[r²SCAN] Ti2CN (I41/amd), interstitial H, most stable site, H next to 1 C: shortest hydrogen-carbon distance = 1.13 angstrom, d(H–nearest ideal C site) = 1.09 angstrom